formula & space group & functional & density of states within about 0.4 eV of the Fermi level [states/eV per atom] \\
\hline
Ba$_6$GaBiO$_2$ & No. 123 & PBE & 0.483 \\